Crystal; Symmetry; System; Method; Result
hexagonal Ti₃Pd₃Ge₂Si; P6̄2m; (101̄0) face, 11.3 Å film; DFT-HSE06; calculated energy band gap 0.00 eV
rhombohedral Ta₄W₃; R3̄m; Nb_Ta (next to 5 Ta and 3 W), 1 in 16; PET-OMat-S (machine-learned potential); substitution energy E_sub 0.01 eV